Calculated properties

Zr₃C₂ (space group #166), N at an interstitial site
functional: r2SCAN
single-atom nitrogen binding energy in the host: 3.66 eV
ΔV on adding one N atom: -3.5 Å^3
change in the cell's net magnetic moment due to a single nitrogen interstitial: 0.00 μ_B